Computed values

formula	symmetry	case	theory	remark	result
ordered Ga0.5Al0.5Se0.5S0.5	-	free-standing 2D crystal, two layers, turned 180°, Se over Se	HISS	-	calculated direct gap E_g,dir 3.304 eV
AgRuRh2Co2	No. 6	2 + 2 superlattice	TM	-	N(E) within ~0.4 eV of E_F 1.202 states/eV per atom; spin polarization near E_F -18.15 %; max. atomic spin moment m_s 1.857 μB
Ti4CrWAl2Ga2	No. 10	2 + 2 superlattice	PET-OMat-S (machine-learned potential)	-	volume 16.0 Å^3/atom
PbZnSe2	-	sheet	r²SCAN+rVV10	doubtful	ionization potential (IP) 3.33 eV
ordered MnFe2Sn0.5Si0.5	No. 123	1 + 1 superlattice	GGA-PBEsol	-	magnetic moment per atom 0.75 μ_B/atom
LaCoNi	No. 74	-	GGA-PBEsol	-	volume 18.2 Å^3/atom
ordered BaMo0.5W0.5O4	No. 82	1 + 1 superlattice	r²SCAN	doubtful	orientationally averaged effective hole mass (harmonic average) 3.144 m_e
CdInSbSe	No. 160	-	r²SCAN	-	volume 32.2 Å^3/atom
ordered GaP0.5Sb0.5	No. 8	-	r²SCAN	-	volumetric mass density 4.993 g/cm³; mean NN distance 2.447 Å; cell length a 15.15 Å; b lattice parameter 4.084 Å; c lattice constant 7.073 Å; lattice angle β of the conventional cell 117.4 °
HfZrZnN	No. 12	2 + 2 superlattice	PET-OMat-S (machine-learned potential)	-	bulk modulus 138 GPa
Nb2IrPtSi2	No. 26	1 + 1 superlattice	r²SCAN+rVV10+SOC	-	calculated energy gap 0.00 eV
CaMgLa2Ga8	No. 115	2 + 2 superlattice	rev-vdW-DF2	doubtful: it includes the strain energy of another functional's geometry	formation energy -0.38 eV atom⁻¹